Calculated properties

DFT (PBEsol) predicts that B8 BaO (compare: structure) has a band gap in PBEsol of 2.44 eV. In the lab, BaO (phase not stated) shows a band gap of 3.8 eV (123 to 303 K).